When Ca$_2$Zn$_7$Al in P$\bar{4}$m2 is calculated with HSE, the calculated band gap is 0.00 eV.

We ran GGA-PBEsol on Mo$_4$Au$_3$O$_{12}$ in Im$\bar{3}$ and found that its density of states within about 0.4 eV of the Fermi level is 0.314 states/eV per atom.

We ran r²SCAN on KAgMnCl$_6$ in P312 and found that its largest spin moment on one atom is 3.066 μB.

When TaNO$_2$F$_6$ in C2/m is calculated with BEEF-vdW, the volume is 15.3 Å³ per atom.

We ran optPBE-vdW on C4Cl6Ge2O4Ru in P21/c (at 1 GPa) (remark: doubtful) and found that its electron effective mass is 4.64 electron masses.

When Fe$_3$Co$_2$ in C2/c is calculated with GGA-PBEsol, the formation energy is 0.05 eV per atom.

We ran HSE12s on Co$_3$Pd$_4$Ni in Pmm2 and found that its magnetic moment is 1.15 μB per atom.

We ran vdW-DF on SrPtMnGe2 in I-4m2 and found that its density of states within about 0.2 eV of the Fermi level is 0.517 states/eV per atom, its spin polarisation near the Fermi level is 17.98 % and its largest spin moment on one atom is 3.150 μB.

When ordered Sn$_{1.25}$Si$_{0.75}$Pb in P3m1 is calculated with r²SCAN, the lattice constant a is 4.509 Å, the lattice constant c is 22.54 Å, the density is 6.305 g/cm³, the mean distance to the nearest neighbour is 2.718 Å, the shortest distance from Pb to its first shell of neighbours is 2.714 Å and the longest distance from Pb to its first shell of neighbours is 3.005 Å.

When tetragonal tungsten bronze K$_2$LaNb$_5$O$_{15}$ in P4/mbm (biaxial ε$_∥$ = -1.2%, (001) plane) is calculated with BEEF-vdW, the volume is 13.7 Å³ per atom.

We ran GGA-PBEsol on In$_3$AlGaP$_2$As$_3$ in Pm (-0.8% axial strain in the [001] direction) (remark: doubtful: the gap is so narrow that the bands may be inverted) and found that its hole mass (harmonic mean over directions) is 0.080 m_e.

We ran rev-vdW-DF2 on TaWCo$_6$ in Pmm2 and found that its density of states within about 0.2 eV of the Fermi level is 0.933 states/eV per atom, its spin polarisation near the Fermi level is 0.24 % and its largest spin moment on one atom is 0.608 μB.

We ran r²SCAN on Co3N in P6322 (spins alternating (0001) planes) and found that its density is 8.208 g/cm³ and its mean distance to the nearest neighbour is 1.875 Å. Experimentally, Co3N (hexagonal close-packed) has a density of 7.92 g/cm³.

We ran r²SCAN on CdMg$_2$Zn$_2$SeTe$_4$ in Cm and found that its density is 4.794 g/cm³, its mean distance to the nearest neighbour is 2.655 Å, its lattice constant a is 36.16 Å, its lattice constant b is 4.410 Å, its lattice constant c is 7.671 Å and its β of the conventional cell is 93.75 °.

When UPt$_4$B in P6/mmm (biaxial ε$_∥$ = +0.5%, (11$\bar{2}$0) plane) is calculated with HSE (remark: doubtful: the cells may be in different spin or electronic states, so their differences needn't come from the stated change), the magnetic moment is 0.35 μB per atom.

When VSe$_5$ in Cmcm (AFM stacking of FM (001) layers) is calculated with HSE06+D3(BJ), the magnetic moment is 0.00 μB per atom.